Task: estimate the B3LYP-D4/C-PCM result for the first transition state in the aqueous cleavage of the In-N bond of InCl2(H2O)-NHIn(OH)2(H2O) (a cluster model of InN) by HCl (3 further explicit waters, etchant at 1 mol/L, its parts already together, a path on which the metal first binds the new group; at this point: In-Cl forms).
Answer: In-N distance (bond to the leaving group) 2.198 Å, magnitude of the imaginary frequency 58 cm-1, In-Cl distance (forming bond) 3.191 Å and angle between the forming bond and the bond to the leaving group 76 degrees